Q: What does RPBE on r²SCAN geometries give for B-for-W substitution in amorphous Ta40W35Si25 (avg. over sites) (remark: not checked against measurements; a learned potential made the glass; some hops don't start from their lowest state; only 2 sites gave a value; sites were chosen for an easy hop of the host's atom)?
A: The migration energy for exchange with a neighbouring W vacancy is 0.96 eV.

Q: What does DFT-r2SCAN give for In-for-W substitution in amorphous W4N (avg. over sites) (remark: not checked against measurements; a learned potential made the glass; only 1 site gave a value; sites were chosen for an easy hop of the host's atom)?
A: The migration energy for exchange with a neighbouring W vacancy is 0.31 eV and the ΔEa vs W self-diffusion, vacancy hop (barrier difference − binding) is -1.77 eV.

Task: estimate the PBEsol on r²SCAN geometries result for Sb-for-W substitution in amorphous Ta40W35Si25 (avg. over sites) (remark: not checked against measurements; a learned potential made the glass; some hops end in hardly any well; only 1 site gave a value; sites were chosen for an easy hop of the host's atom).
Answer: migration energy for exchange with a neighbouring W vacancy 0.89 eV and ΔEa vs W self-diffusion, vacancy hop (barrier difference − binding) -2.11 eV

Task: estimate the DFT-r2SCAN result for B-for-W substitution in amorphous W36Si14N50 (avg. over sites) (remark: not checked against measurements; a learned potential made the glass; some hops don't start from their lowest state; sites were chosen for an easy hop of the host's atom).
Answer: migration energy for exchange with a neighbouring W vacancy 1.35 eV